{"compound": "SiO2 on the polar planes of SiC (4H polytype)", "system": "Si atom (bonded to 3 C at 1.80 to 1.81 Å; 2.4 Å from the defect's centre; 3.6 Å into the 4H-SiC from the interface at the Si face (0001) of 4H-SiC) at a C vacancy (charge +2; 1.3 Å into the 4H-SiC from the interface at the Si face (0001) of 4H-SiC) in a stack", "method": "HSE06 ΔSCF", "remark": "atoms' shifts narrowly missed their lab check; one small model of the interface; atoms move off their sites; the frozen core made Si's shifts 12% too large in test molecules", "Si 2p core-level shift (CLS) referenced to the average binding energy inside the 4H-SiC with the defect absent [eV]": 1.83}
{"compound": "model 3 of the SiO2/Si(001) interface", "system": "Si atom (bonded to 3 Si at 2.32 to 2.36 Å; 2.1 Å from the defect's centre; 4.6 Å into the Si from the interface) at a Si vacancy (charge -2; 3.4 Å into the Si from the interface) in a stack", "method": "PBEsol ΔSCF on HSE06 geometries", "remark": "atoms' shifts narrowly missed their lab check; one small model of the interface; the frozen core made Si's shifts 12% too large in test molecules; not converged with the cell's size", "Si 2p binding energy shift with respect to the average in the interior of defect-free silicon [eV]": -1.13, "initial-state part of ΔE_B(Si 2p) w.r.t. the mean E_B of interior sites in the Si with the defect absent [eV]": -0.96}
{"compound": "coherent epitaxial Si0.5Ge0.5 film on Si(001)", "system": "Si atom (bonded to 2 Si at 2.34 to 2.35 Å and 2 Ge at 2.38 to 2.44 Å; 3.9 Å from the defect's centre; 4.9 Å into the Si0.5Ge0.5 from the interface) at a Si vacancy (charge -2; 7.7 Å into the Si0.5Ge0.5 from the interface) in a stack", "method": "PBEsol ΔSCF on HSE06 geometries", "remark": "atoms' shifts narrowly missed their lab check; one small model of the interface; not converged with the cell's size; the frozen core made Si's shifts 12% too large in test molecules", "Si 2p core-level shift relative to the same atom in the defect-free structure [eV]": -0.63, "initial-state term of ΔE_B(Si 2p) relative to the same atom in the defect-free model [eV]": -0.54, "screening part of the defect-induced Si 2p core-level shift (same atom, with vs. without the defect) [eV]": -0.09}
{"compound": "monoclinic HfO2(001) on amorphous SiO2", "system": "Si atom (bonded to 1 F at 1.57 Å and 3 O at 1.61 to 1.67 Å; bonded to the added F; 1.4 Å into the amorphous SiO2 from the interface) at an O vacancy with added 2 F (charge 0; 0.1 Å into the amorphous SiO2 from the interface) in a stack", "method": "r²SCAN ΔSCF on HSE06 geometries", "remark": "atoms' shifts narrowly missed their lab check; one small model of the interface; atoms move off their sites; the frozen core made Si's shifts 12% too large in test molecules", "Si 2p core-level shift relative to the same atom in the defect-free structure [eV]": 0.81}
{"compound": "HfO2/SiO2/strained-Si0.75Ge0.25(001) stack (Si in-plane lattice parameter)", "system": "Si atom (bonded to 1 Cl at 2.07 Å, 2 Si at 2.36 to 2.43 Å and 1 Ge at 2.41 Å; bonded to the added Cl; 0.5 Å into the Si0.75Ge0.25 from the Si0.75Ge0.25/SiO2 interface at the channel's upper face) at a Si dangling bond (backed by two Si and one Ge) with added Cl (charge 0; 0.5 Å into the amorphous SiO2 from the Si0.75Ge0.25/SiO2 interface at the channel's upper face) in a stack", "method": "r²SCAN ΔSCF on HSE06 geometries", "remark": "atoms' shifts narrowly missed their lab check; one small model of the interface; the alloy is an ordered stand-in; the frozen core made Si's shifts 12% too large in test molecules", "Si 2p XPS chemical shift relative to the average binding energy inside defect-free Si0.75Ge0.25 [eV]": 0.95}